First-principles data

Be₂Zn₃Se₃TeS [Cm] was studied in DFT-r2SCAN, where its volume equals 20.8 Å3/atom.
Within DFT-PBEsol, Ba₅Bi₂OTe [P4/mmm] is found to have a volume of 37.9 Å3/atom.